thermal ALD of Rh on Rh(111) from Rh(C2H4)2(acac), then HCOOH, doses: 10 Pa for 2 s then 100 Pa for 10 s, with 5 s purges, acac: acetylacetonate
functional: a mean-field microkinetic model on r2SCAN+rVV10//rev-vdW-DF2 (worse than guessing on published processes)
remark: this model missed its lab check; the model has no sink for the precursor's carbon, so any that stays limits growth; the slab's lower magnetic state isn't used; no growth of Rh, with solid C favoured; that may be false, as this functional puts deposition too far uphill
net Rh GPC at 100 °C: 0.00 atoms/nm²
net Rh GPC at 200 °C: 0.00 atoms/nm²

thermal ALD of RhSi on Si-terminated MnP-type RhSi(011) (axes b < a < c) from RhCl3, then Si3H8, doses: 10 Pa for 2 s then 100 Pa for 10 s, with 5 s purges
functional: a mean-field microkinetic model on rev-vdW-DF2 (worse than guessing on published processes)
remark: this model missed its lab check; growth from the precursor alone may be false; some by-products' volatility is assumed; saturation is unsure, as dense layers rebuild the surface; by-products leave only because the model's crowding weakens their binding; self-limited growth; growth may be false, as a reactant would probably just condense
net Rh GPC at 100 °C: 2.8 atoms/nm²
net Si GPC at 100 °C: 2.8 atoms/nm²